BaCrSTe (space group Pmm2) by WC -> mean atomic volume 27.8 Å3/atom
CoNi2Cu3Sn2 (space group Pm), -3% uniaxial strain along [100] by MACE-MPA-0 (machine-learned potential) -> mean atomic volume 13.3 Å3/atom